DFT results

With PET-OMat-S (machine-learned potential), we obtain for monoclinic Ti<sub>5</sub>TaO<sub>12</sub> (C2/m, no. 12) a B<sub>0</sub> of 209 GPa.
Calculations on cubic Al<sub>4</sub>Rh<sub>4</sub>Ir<sub>4</sub>CdLi<sub>3</sub> (P-43m, no. 215) with SevenNet-0 (machine-learned potential) yield a B<sub>0</sub> of 192 GPa.